Calculated properties

Calculations on a single Mo adatom on Cu(100) with a quarter monolayer of S with r2SCAN+rVV10 (remark: not checked against measurements; the adatom is metastable, as it's lower once it enters or rearranges the surface; functionals disagree on its spin; the added element's arrangement is assumed) yield an activation energy for adatom hopping along the easiest direction of 0.804 eV.